* α-alumina, substitutional Rh on the Al site (Rh_Al), charge +1, spin 1/2, about C1 symmetry, nucleus: O with 3 Al at 1.86 to 2.01 Å and 1 Rh at 1.95 Å, 1.95 Å from the atom with the most spin: r2SCAN on HSE06 geometries (remark: in a test radical the isotropic part was over 25% off the all-electron value) Fermi contact hyperfine coupling a_iso of ¹⁷O -10.8 MHz, ¹⁷O anisotropic hfi parameter (A∥ − a)/2 -12.0 MHz
* monoclinic hafnium oxide, substitutional S on the O site next to substitutional Ba on the Hf site (S_O–Ba_Hf), charge +1, spin 1/2, on the O site with 3 Hf at a mean 2.08 Å, about C1 symmetry, nucleus: O with 1 S at 1.66 Å, 2 Hf at 2.19 to 2.27 Å and 1 Ba at 2.59 Å, 1.66 Å from the atom with the most spin: r2SCAN on HSE06 geometries (remark: this charge is never the stable one; in a test radical the isotropic part was over 25% off the all-electron value) Fermi contact hyperfine coupling a_iso of ¹⁷O -29.5 MHz, ¹⁷O anisotropic hfi parameter (A∥ − a)/2 -21.2 MHz